DFT results

[r²SCAN+rVV10] one nickel atom on free-standing graphene with a six-atom hole (one ring) whose 6 rim atoms are replaced by oxygen (remark: not checked against measurements; the saddle is unconfirmed; assumes that the spin changes freely): trans-sheet penetration energy barrier measured from the as-landed position = 1.03 eV, trans-sheet penetration energy barrier measured from the deepest adsorption or binding site = 1.12 eV
[PBEsol on HSE06 geometries] rutile SnO₂, vacancy on the Sn sublattice, charge -1, spin 1/2, about C1 symmetry, nucleus: Sn with 6 O at 2.00 to 2.26 Å, 3.07 Å from the atom with the most spin (remark: the state is in doubt; the isotropic part lacks core polarization): ¹¹⁹Sn isotropic hyperfine parameter = 58.9 MHz, A_dip(¹¹⁹Sn) (A∥ = A_iso + 2A_dip) = -2.40 MHz
[r²SCAN ΔSCF] In-Ga-Zn oxide (amorphous, 5:1:6 metal atomic ratio), Ga atom (with a share of the trapped electrons; neighbours O at 1.86, 1.89 and 1.90 Å; nearest metal In at 2.59 Å; 1.49 Å from the defect) at an O vacancy (charge 0; the missing O was bonded to 2 In and 1 Ga; nearest metals Ga at 1.5 Å, In at 1.8 Å, Zn at 3.2 Å, In at 3.3 Å and Zn at 3.4 Å) (remark: not checked against measurements; a learned potential made the glass; includes a lasting rearrangement of the glass): core-electron binding energy shift ΔCEBE of Ga 2p from the Ga mean in the defect-free film = -0.43 eV
[LC-ωPBE-D3(BJ)/SMD//B3LYP-D4 with no outer waters] aqueous conversion of [Fe(C4H3O6)(H2O)3] (octahedral, sextet, ligand bound by 1 alcohol O and 2 carboxyl O, protonated at alcohol O) to [Fe(C4H3O6)(H2O)4] (octahedral, sextet, ligand bound by 1 alcohol O and 1 carboxyl O, protonated at alcohol O), balanced by liquid water; ligand, in any protonation state: L-tartrate (remark: not checked against measurements): ΔG° at 25 °C = 20.3 kJ/mol